First-principles data

PF adsorbed on Ni/Si-terminated NiSi(111); rev-vdW-DF2; adsorbate net charge from Bader charge analysis: -0.85 e; adsorption-induced work function shift Δφ for a surface area of 1.16 nm² per adsorbate: 0.16 eV; harmonic ν_max of the adsorbate: 698 cm^-1
bond scission in SiH₄* yielding SiH₃* + H* on TiSi₂(111) (Strukturbericht C54, Si-terminated, 8.8 preadsorbed Si* per nm²), 1.36 nm² of surface per periodic cell; rev-vdW-DF2; TS Si···H distance (bond cleavage): 1.68 Å; rigid-slab imaginary frequency at the first-order saddle point, given as a positive number: 391 cm^-1; net adsorbate charge at the transition state from Bader analysis: -0.16 e; E_ZPE(TS) − E_ZPE(IS): -0.07 eV
orthorhombic hafnium(IV) oxide (HfO₂) [Pca2₁], nitrogen dopant on an oxygen site (N_O), charge +2, spin 1/2, on the O site with 3 Hf at a mean 2.10 Å, about C1 symmetry, nucleus: Hf with 6 O at 2.05 to 2.20 Å and 1 N at 2.20 Å, 2.2 Å from the atom with the most spin; r²SCAN on HSE06 geometries (remark: the electron may be partly the host's own); local spin population from Voronoi analysis: -0.009 electrons
electron-attachment-induced cleavage of vapor-phase MoCl₂Br into neutral MoCl₂ and the atomic bromine anion; B2GP-PLYP-D3(BJ)//ωB97X-D3(BJ) (remark: not checked against measurements); thermochemical reaction threshold ΔE(0 K): 0.19 eV
reaction Al(CH3CH(CH2)CH3)2* + Ti(N(CH3)2)2Cl2* → Al(CH3CH(CH2)CH3)2Cl* + Ti(N(CH3)2)2Cl* on Al-terminated γ-TiAl(110); RPBE//rev-vdW-DF2 (remark: this method puts whole depositions too far uphill); energy of reaction with all species adsorbed separately: -0.07 eV
diamond cubic elemental silicon [Fd-3m], interstitial yttrium (Yᵢ), charge +1, spin 1, about C3v symmetry, nucleus: Si with 4 Si at 2.31 to 2.35 Å, 4.87 Å from the atom with the most spin, mean of 3 alike; HSE06 (remark: the ground state is unsure; the isotropic part lacks core polarization); A_iso(²⁹Si): -8.21 MHz; b(²⁹Si) (A∥ = a + 2b): 0.16 MHz
amorphous indium-gallium oxide (2:1 In:Ga), Ga atom (bonded to 5 O; 3.89 Å from the defect) at an O vacancy holding one H (charge +1; as H on metal; the missing O was bonded to 2 In and 1 Ga; nearest metals In at 2.0 Å, In at 2.1 Å, Ga at 2.8 Å, In at 3.1 Å and Ga at 3.2 Å); LAK on r²SCAN geometries (remark: such values missed their lab check; a learned potential made the glass; includes a lasting rearrangement of the glass); C_Q(⁷¹Ga): 12.4 MHz
Sc-doped layered hexagonal AlN (16.7% of cation sites, layers held flat), epitaxially strained to the (0001) plane of the wurtzite phase at 0% biaxial strain, single Al₄₀Sc₈N₄₈ SQS; LDA (remark: the same calculation in HSE06 missed its lab check); calculated E_gap (counting any defect levels): 1.88 eV
the reaction HCOOH* → COOH* + H* on Rh(111) precovered with 3.0 CH2CHCH2 per nm², 1.01 nm² cell; RPBE//rev-vdW-DF2 (remark: not checked against measurements); energy of reaction with all species adsorbed separately: -0.61 eV
dissociative electron attachment to gas-phase GaH(NH₃) giving Ga(NH₃)⁻ (a weakly bound complex of fragments) + H; ωB97M-V//ωB97X-D3(BJ) (remark: not checked against measurements); thermochemical reaction threshold ΔE(0 K): 2.81 eV
isolated neutral S–Au diatomic system, lowest-energy electronic solution found, head-on encounter, energy as E_CM; scalar-relativistic ωB97M-V (remark: not checked against measurements); turning-point distance for a collision energy of 1 eV: 1.733 Å; turning-point distance for a collision energy of 3 eV: 1.661 Å; turning-point distance for a collision energy of 10 eV: 1.510 Å; turning-point distance for a collision energy of 30 eV: 1.311 Å; turning-point distance for a collision energy of 100 eV: 1.060 Å; turning-point distance for a collision energy of 300 eV: 0.835 Å
Al on Ti's site in amorphous TiN, mean over sites; RPBE on r²SCAN geometries (remark: not checked against measurements; a learned potential made the glass; some hops don't start from their lowest state; sites were chosen for an easy hop of the host's atom); barrier to jump into a neighbouring Ti vacancy: 0.48 eV
N_O in a-Ga₂O₃, at the position of a host O atom formerly bound to Ga (1.82 Å), Ga (1.87 Å) and Ga (2.16 Å); HSE06 (relaxed in HSE06) (remark: a learned potential made the glass; not checked against measurements, and a related check on crystals missed; the RPA puts such levels lower in energy; one site in one model); (+/-) thermodynamic transition level below the conduction band edge: 1.68 eV
H atom adsorbed on the clean Mo(110) surface, coverage of 0.89 nm⁻²; RPBE (remark: the same calculation in r2SCAN+rVV10 missed its lab check); E_ad (negative values indicate attraction to the surface): -2.88 eV; energy of adsorption from half an isolated H₂ molecule: -0.59 eV
rutile TiO2 with 1 Al for Ti and 1 Ta for Ti in 8 formula units, lowest arrangement found, (110) film at 0% biaxial strain, space group Cm, the ideal rutile cell's axes a ≤ b; LDA (remark: not checked against measurements; for one orientation of the dopants; the cell is polar, so this may be a frozen ferroelectric's response; undoped rutile TiO2 comes out much too soft; includes local shifts around the defects); ionic polarization calculated from formal charges: 6.7 μC/cm2
CH₄ on CH₃-precovered Ru(0001) (6.9 CH₃/nm²), 1.02 nm² of surface per periodic cell; r²SCAN+rVV10//rev-vdW-DF2 (remark: the same calculation in rev-vdW-DF2 missed its lab check on clean surfaces); adsorption energy, with more negative values meaning stronger binding: -0.15 eV; change in E_ads with respect to the pristine surface (positive = less strongly bound): 0.03 eV
P63mc 4H-SiC with 1.56% substitution of Si by Ge (7.6×10²⁰ cm⁻³), neutral dopant in a periodic supercell, hexagonal site with 4 C neighbors, undoped r2SCAN lattice parameters, 3m site symmetry, without SOC; TASK on r²SCAN geometries (remark: not checked against measurements; another form is close in energy, and other methods may prefer it); host-band free-carrier count per dopant: 0.00
hexagonal Sn₂Hf [P6₂22], r2SCAN-relaxed structure; LAK; specific Sharvin conductance, (0001) plane: 0.405 ×10¹⁵ S/m²; specific Sharvin conductance, (10-10) plane: 0.483 ×10¹⁵ S/m²; specific Sharvin conductance, (11-20) plane: 0.485 ×10¹⁵ S/m²; specific Sharvin conductance, (10-11) plane: 0.464 ×10¹⁵ S/m²
amorphous HfO2 and amorphous SiO2 between TiN(001) electrodes with 1.7 more O per nm², Si atom (bonded to 4 O at 1.63 to 1.67 Å; 2.3 Å from the defect's centre; 3.5 Å into the amorphous SiO2 from the electrode's outer plane) at interstitial H (2.3 Å into the amorphous SiO2 from the electrode's outer plane) in a stack; PBEsol ΔSCF on r²SCAN geometries (remark: atoms' shifts narrowly missed their lab check; one small model of the interface; the frozen core made Si's shifts 12% too large in test molecules); change in the same atom's Si 2p binding energy on introducing the defect: 0.84 eV; contribution of initial-state effects to the silicon 2p XPS shift compared with the same atom without the defect: 0.63 eV; final-state term of ΔE_B(Si 2p) relative to the same atom in the defect-free model: 0.21 eV
solid Gd(C8H17N2)3 (C8H17N2 has SMILES CC[N-]C(C)=NC(C)(C)C), molecular crystal, space group P21/c, 4 formula units per primitive cell; rev-vdW-DF2 (remark: this method missed its lab check on differences between like compounds; this functional's sublimation energies depend on the pseudopotentials); E_sub (no ZPE or thermal corrections): 155.2 kJ/mol; ΔH_subl at 298 K (est., static energy less 2RT): 150.2 kJ/mol; crystal dissociation energy into unrelaxed monomers: 163.2 kJ/mol; energy of the gas-phase optimised molecule relative to the isolated molecule in its crystal conformation: -8.0 kJ/mol
amorphous oxide with a metal composition of In:Ga:Zn = 1:1:2, O atom (bonded to 2 In and 2 Zn; 3.62 Å from the defect) at an O vacancy holding two H (charge +2; as one H on metal and a hydroxyl; the missing O was bonded to 3 In and 1 Zn; nearest metals Zn at 1.9 Å, In at 2.0 Å, In at 2.3 Å, In at 2.9 Å and Zn at 3.7 Å); r²SCAN (remark: such values missed their lab check; a learned potential made the glass); C_Q (e²qQ/h) of ¹⁷O: 2.32 MHz; η_Q: 0.41
gas-phase reaction ScCl3 → ScCl2 + Cl; PBE0-D3(BJ); interatomic distance from scandium to the chlorine atom of the leaving ligand in the reactant: 2.269 Å; cumulative Wiberg-Mayer bond order of the leaving ligand to the remaining fragment: 0.94; reciprocal of the compliance constant of the bond that breaks: 221 N/m; atoms-in-molecules (AIM) charge on the leaving ligand in the reactant: -0.67 e; unrelaxed electronic dissociation energy: 501 kJ/mol
gas-phase dissociative electron attachment e⁻ + HfCpBr → HfCp + Br⁻; ωB97M-V//ωB97X-D3(BJ) (remark: not checked against measurements; a ground state's spin is unsure; spin-contaminated); thermochemical reaction threshold ΔE(0 K): 1.52 eV
ZrO₂:Sc,Ta (12.5 and 12.5 cat%, respectively) in the monoclinic P21/c phase, σ = 0, single SQS configuration, Zr₂₄Sc₄Ta₄O₆₄; r²SCAN+rVV10; direction-averaged clamped-strain static permittivity: 20.2; smallest principal component of the clamped static dielectric tensor: 16.3; intermediate principal low-frequency dielectric constant at constant strain, ionic plus electronic: 21.3; largest principal static dielectric constant at fixed strain: 23.1
bare TiN(100), reaction MoCl5 → MoCl4* + Cl* at a full inhibitor layer of 1,2,4-triazole (bound by triazole → C2H2N3* + ½ H2; 5.6 per nm²), less one molecule per cell,, 1.78 nm² cell; optB88-vdW//r²SCAN+rVV10 (remark: not checked against measurements); E(adsorbed products) − E(separated reactants): -2.70 eV
OH-terminated amorphous Al₂O₃ (7.2 OH nm⁻²), surface O atom (bonded to 3 Al, and to Mg of the adsorbate; 2.6 Å below the adsorbate-free surface's top heavy atom; one of 2 alike) beside intact adsorbed MgCp2, surface coverage 0.90 nm⁻²; PBEsol ΔSCF on r²SCAN+rVV10 geometries (remark: its lab check passed, but had no case like this; one small patch, and a learned potential made the glass; the surface is metastable, as it has a lower form; partly dissociated, with a bond stretched by over 18%; a bond of the surface opens); O 1s binding energy (referenced to the vacuum level of the adsorbate-free surface, calibrated to one measured line): 535.89 eV; ΔBE(O 1s) vs. the substrate peak: -0.15 eV
Ru2NbAl [Fm-3m]; r²SCAN (remark: not checked against measurements; it has a gap in HSE06, so may be no metal); contribution of closed hole sheets to the total Fermi surface area: 47 %; S_e,closed/S_FS (area ratio, closed electron pockets to total Fermi surface): 53 %
trigonal silicon(IV) oxide (SiO₂) [P3₁21], alpha-quartz, hydrostatic tensile loading; PBEsol; hydrostatic stress σ_h (tension positive) at 20% average linear strain: 23.9 GPa
bare NiAl(110), aniline adsorbed, 0.92 nm² cell; r²SCAN+rVV10 (remark: not checked against measurements); molecular adsorption energy, E(surface + molecule) − E(surface) − E(molecule): -1.09 eV
the reaction Al(C2H5)2* + TaBr5* → Al(C2H5)2Br* + TaBr4* on Al-terminated Al3Ta(110); harmonic transition-state theory on r²SCAN+rVV10//rev-vdW-DF2 (remark: the same calculation in rev-vdW-DF2 missed its lab check on barriers; a lower minimum lies just before the saddle); log10 of the forward rate constant in site⁻¹ s⁻¹ at 200 °C and unit coverages: 11.3; log10 of the forward rate constant in site⁻¹ s⁻¹ at 300 °C and unit coverages: 11.3; log10 of the forward rate constant in site⁻¹ s⁻¹ at 400 °C and unit coverages: 11.3
initially bare wurtzite ZnO(10-10), after adsorbing 1.5 HF per nm², removal of one surface atom as H2O(g), 1.34 nm² cell; rev-vdW-DF2//r²SCAN+rVV10 (remark: not checked against measurements; an upper bound); lowest removal energy found among the sites, with any ligands supplied by the surface: 1.95 eV
the reaction SiCl3F* → SiCl2F* + Cl* on Si-terminated MnP-type RhSi(011) (axes b < a < c); rev-vdW-DF2 (remark: this method missed its lab check; further bonds break past the saddle); forward activation barrier from the adsorbed reactant: 0.82 eV; transition-state energy relative to the gas-phase reactant: 0.40 eV